{"formula": "AlGa₅N₆", "sg": "R3", "xc": "PBE", "V/N [Å3/atom]": 12}
{"formula": "Co₉PtFeMn", "sg": "P3m1", "case": "-2% biaxial strain in the (0001) plane", "xc": "PBE", "length of lattice vector a [Å]": 4.980, "unit cell dimension c [Å]": 6.300, "calculated density [g/cc]": 10.26, "mean nearest-neighbour distance [Å]": 2.477, "shortest center-to-vertex distance in the Pt coordination polyhedron [Å]": 2.490, "maximum distance from Pt to its first-shell neighbors [Å]": 2.572}